DFT results

According to PBEsol, Cs2BaCd2Te4 in C2/m (remark: doubtful) has a hole eff. mass (directional harmonic avg.) of 0.660 m0.
According to r²SCAN, GeLi2Se3 in Imm2, #44 has a hole eff. mass (directional harmonic avg.) of 0.936 m0.
According to r²SCAN, RbTe in Pbam, #55 has a hole eff. mass (directional harmonic avg.) of 0.651 m0.
At the r²SCAN level, wurtzite AlN in P63mc shows a hole eff. mass (directional harmonic avg.) of 0.701 m0.
According to PBEsol, pyrochlore lanthanum stannate has a hole eff. mass (directional harmonic avg.) of 1.057 m0.
According to PBEsol, Na2S3Si in Cmc2_1, #36 has a hole eff. mass (directional harmonic avg.) of 1.246 m0.
According to v2-sregTM, AlCl6Y in C2, #5 (remark: doubtful) has a hole eff. mass (directional harmonic avg.) of 2.045 m0.
According to rVV10, C3H5AuIN in P2_1/m, #11 (remark: doubtful) has a hole eff. mass (directional harmonic avg.) of 1.732 m0.
At the r²SCAN level, AuO6SbSr2 in C2/m, #12 (in the unit cell of Sr2AuBiO6) shows a hole eff. mass (directional harmonic avg.) of 3.273 m0, a polycrystalline shear modulus in the Voigt-Reuss-Hill approximation of 39.18 GPa, a polycrystalline Young's modulus (Hill) of 102.7 GPa, a Hill-averaged Poisson ratio of 0.311 and a v_L (polycrystal) of 4.708 km s⁻¹.
At the AK13 level, γ-trigermanium tetranitride in Fd-3m, #227 ((110) biaxial strain, ε = -2.4%) shows a hole eff. mass (directional harmonic avg.) of 0.955 m0 and a median of the energy distribution of optical transitions of 9.186 eV.
According to SCAN, MgPbS2 in Pmc2_1, #26 has a hole eff. mass (directional harmonic avg.) of 0.918 m0.
At the PBEsol level, Be2NaP3Zn2 in R3m, #160 (R3m-type order, 67% pairs of dissimilar atoms) (remark: doubtful: the gap is so narrow that the bands may be inverted) shows a hole eff. mass (directional harmonic avg.) of 0.298 m0.